{"compound": "HfMn6Ge6", "space_group": "P6/mmm, #191", "method": "r2SCAN", "mean atomic volume [Å^3/atom]": 14.0}
{"compound": "Bi15GaZr16O56", "space_group": "R-3m, #166", "method": "r2SCAN", "net magnetic moment μ [μB per atom]": 0.00}
{"compound": "GaMo4Se8", "space_group": "F-43m", "method": "r2SCAN", "remark": "the magnetic order is undecided", "largest atom-resolved magnetic moment [μ_B]": 0.20, "μ_0M_s [T]": 0.04, "energy of the lowest non-ferromagnetic order relative to the ferromagnetic state [meV per magnetic atom]": 1}
{"compound": "ZrB12", "space_group": "Fm-3m, #225", "system": "(211) facet", "method": "r2SCAN+rVV10", "E_surf [J m⁻²]": 3.28}
{"compound": "NbV3O8", "space_group": "P2/m, #10", "method": "r2SCAN+U", "theoretical energy gap [eV]": 0.54}
{"compound": "CrTaO4", "space_group": "I41md, #109", "method": "r2SCAN+U", "mean atomic volume [Å^3/atom]": 10.9}
{"compound": "Na2TiO3", "space_group": "C2/c, #15", "system": "(13-3) facet", "method": "r2SCAN", "E_vac − E_VBM [eV]": 5.32}
{"compound": "CaMoN2", "space_group": "P63/mmc, #194", "system": "non-spin-polarized", "method": "r2SCAN", "K0 [GPa]": 235}
{"compound": "NiAs-type CoAs", "system": "(10-10) facet", "method": "r2SCAN+rVV10", "work function [eV]": 5.15}
{"compound": "Cu2MgSnTe4", "space_group": "I-4, #82", "system": "(114) facet", "method": "r2SCAN", "remark": "may be polar", "E_surf [J m⁻²]": 0.42}
{"compound": "Sr2FeTaO6", "space_group": "P21/c, #14", "system": "(11-1) facet", "method": "r2SCAN+U", "E_surf [J m⁻²]": 1.30}
{"compound": "Ta3NbV4O20", "space_group": "Pm, #6", "method": "r2SCAN", "mean atomic volume [Å^3/atom]": 16.5}